DFT results

crystal & space group & system & theory & remark & result \\
\hline
SrMoO3 & Imma & +2.25% shear strain between [100] and [001] & rev-vdW-DF2 & doubtful & average DOS within approximately ±0.2 eV of the Fermi level 0.404 states/eV per atom \\
Ba2RuHgO6 & Fm-3m & - & BEEF-vdW & - & average DOS within approximately ±0.2 eV of the Fermi level 0.583 states/eV per atom; spin polarisation of the electronic states near the Fermi level 99.97 %; largest on-site spin moment 1.310 μ_B \\
InCoSb & F-43m, No. 216 & - & PBEsol & - & average DOS within approximately ±0.2 eV of the Fermi level 0.643 states/eV per atom; mean Fermi speed 4.955 10⁵ m/s; shear modulus (VRH average) 39.28 GPa; Young's modulus (Voigt–Reuss–Hill average) 105.0 GPa; elastic tensor component C11 177.2 GPa; elastic tensor component C12 72.15 GPa \\
Au4CoGa & Cmmm & - & r2SCAN+rVV10 & - & average DOS within approximately ±0.2 eV of the Fermi level 0.318 states/eV per atom; spin polarisation of the electronic states near the Fermi level -6.11 %; largest on-site spin moment 1.942 μ_B \\